{"compound": "LaYO3", "space_group": "P3m1", "system": "+1.5% uniaxial strain along [0001]", "method": "PBEsol", "mean electron effective mass [m_e]": 0.99}
{"compound": "TiHfPb₂O₆", "space_group": "P4mm, #99", "method": "PBEsol", "remark": "doubtful", "mean electron effective mass [m_e]": 0.95}
{"compound": "Li2TaNbO6", "space_group": "R3", "system": "-3% uniaxial strain along [0001]", "method": "optB88-vdW", "remark": "doubtful", "mean electron effective mass [m_e]": 1.55}
{"compound": "SnMg₂SiO₆", "space_group": "R3, #146", "system": "ε = +3% along [0001], all other strain components zero", "method": "PBEsol", "mean electron effective mass [m_e]": 0.36}
{"compound": "Hf₂PbBaO₆", "space_group": "P4/mmm, #123", "system": "at 10 GPa", "method": "PBEsol", "mean electron effective mass [m_e]": 0.82}
{"compound": "Ga₂PAs", "space_group": "P3m1, #156", "method": "r2SCAN", "mean electron effective mass [m_e]": 0.15}
{"compound": "AlIn₃P₄", "space_group": "P4̄3m, #215", "system": "(001) plane strained biaxially by +2.4%", "method": "r2SCAN", "mean electron effective mass [m_e]": 0.12}
{"compound": "H₄MgCdO₄", "system": "2D form, biaxial in-plane strain ε = +1%", "method": "r2SCAN", "mean electron effective mass [m_e]": 0.54}
{"compound": "orthorhombic ZnSiN₂", "space_group": "Pna2₁, #33", "method": "revPBE+D3(BJ)", "mean electron effective mass [m_e]": 0.34}
{"compound": "Al₃PAsSb", "space_group": "P3m1, #156", "system": "at 2 GPa", "method": "PBE", "mean electron effective mass [m_e]": 0.34}
{"compound": "HgSO₄", "space_group": "F4̄3m, #216", "method": "r2SCAN+rVV10", "mean electron effective mass [m_e]": 0.48}
{"compound": "Sn₂PbBaO₆", "space_group": "P4/mmm, #123", "system": "-3% uniaxial strain parallel to [110]", "method": "r2SCAN", "mean electron effective mass [m_e]": 0.24}
{"compound": "chalcopyrite MgSiN₂", "space_group": "I4̄2d, #122", "method": "PBEsol", "mean electron effective mass [m_e]": 0.42}
{"compound": "In₂Sc₂YN₅", "space_group": "Imm2, #44", "method": "r2SCAN+rVV10+SOC", "mean electron effective mass [m_e]": 0.32}
{"compound": "Sb₂WO₆", "space_group": "Aea2, #41", "system": "(010) plane strained biaxially by +4.5%", "method": "rSCAN", "remark": "doubtful", "mean electron effective mass [m_e]": 0.96}
{"compound": "ZnMg₅O₆", "space_group": "C2/m, #12", "method": "PBEsol", "mean electron effective mass [m_e]": 0.33}
{"compound": "beta-In₂CdSe₄", "space_group": "I4̄, #82", "method": "PBE", "mean electron effective mass [m_e]": 0.12, "lab value": "In2CdSe4 (phase not stated): electron mass 0.15 m_e (approximate, thermoelectric power)"}
{"compound": "SnSiO4", "space_group": "F-43m", "method": "PBE", "mean electron effective mass [m_e]": 0.45}
{"compound": "SnSiC₂", "space_group": "P3m1, #156", "system": "(0001) plane strained biaxially by +2.4%", "method": "RPBE", "mean electron effective mass [m_e]": 0.39}
{"compound": "AlInScN₃", "space_group": "Imm2, #44", "method": "PBEsol", "mean electron effective mass [m_e]": 0.52}
{"compound": "GeSiO₄", "space_group": "P6̄m2, #187", "system": "at 4 GPa", "method": "PBEsol", "mean electron effective mass [m_e]": 0.53}
{"compound": "AlGaInN₃", "space_group": "Imm2, #44", "method": "PBEsol+D3(BJ)", "mean electron effective mass [m_e]": 0.15}
{"compound": "Lu2Si2O7", "space_group": "C2/m", "method": "PBE", "mean electron effective mass [m_e]": 0.46}
{"compound": "Ge₂ZrTiO₆", "space_group": "Fm3̄m, #225", "method": "PBE+U", "mean electron effective mass [m_e]": 0.29}